DFT-LDA run on calcium manganite (100) in Pnma, slab thickness = 8.0 Å (remark: not the ground state) finished: maximum spin magnetic moment on a single atom = 2.918 Bohr magnetons
DFT (PBE) run on FeSeS (100) in Pmn2₁, slab thickness = 3.5 Å (remark: doubtful) finished: WF = 5.1 eV
DFT (PBEsol) run on NiPdSi₂ (100) in Pmn2₁, slab thickness = 8.5 Å finished: mean nearest-neighbor separation = 2.293 angstrom, slab thickness d between the centres of the outermost atoms = 6.698 angstrom, shortest interatomic distance = 2.209 angstrom
DFT (PBE) run on FeB-type hafnium monosilicide (010) in Pnma, slab thickness = 7.5 Å finished: WF = 3.7 eV